| compound | system | functional | remark | Hirshfeld atomic spin moment, Pt [Bohr magnetons] | total magnetic moment [Bohr magnetons] |
|---|---|---|---|---|---|
| single Pt adatom on suspended graphene containing a divacancy with its 4 edge atoms alternately replaced by N and O | activated state for permeation through the membrane | r²SCAN+rVV10 | the spin state depends on the k-mesh | 0.64 | 0.78 |